Calculated properties

## tetragonal SrRhIrGe2 (I-4m2, no. 119), +1% isotropic strain within the (110) plane
LAK results
calculated band gap: 0.00 eV

## orthorhombic Cs4Ca2Cl4IBr3 (Amm2, no. 38)
RS-DDH results
calculated band gap: 6.87 eV

## orthorhombic Pb3ZnSSe3 (Amm2, no. 38), external pressure of 1.5 GPa
DFT-PBEsol results
remark: doubtful: the gap is so narrow that the bands may be crossed or inverted
calculated band gap: 0.07 eV

## tetragonal PbSnTe2 (P4/mmm, no. 123), -2.25% biaxial (001) strain at constant perpendicular cell length
N12-SX results
calculated band gap: 0.20 eV

## orthorhombic Sn2BiScSe5 (Cmc21, no. 36)
DFT-PBEsol results
calculated band gap: 0.00 eV

## tetragonal MgNbCo4Ga2 (P4/mmm, no. 123)
DFT-r2SCAN results
calculated band gap: 0.00 eV

## monoclinic Cu3AgO4 (P2, no. 3)
DFT-HSE06 results
calculated band gap: 0.00 eV

## YAgSeTe (R-3m), on the lattice of LaAgSeTe
DFT-HSE06 results
calculated band gap: 2.27 eV

## Mo2Cu3Ni3 (P-6m2)
WC results
calculated band gap: 0.00 eV

## monoclinic In2AlPAs2 (Pm, no. 6), +2% axial strain along [001] at fixed cross-section
AM05 results
calculated band gap: 0.33 eV

## Ca6Bi2O (Fm-3m)
HISS results
calculated band gap: 0.00 eV

## triclinic SrCaPdNiAs4 (P1, no. 1)
vdW-DF-cx results
calculated band gap: 0.00 eV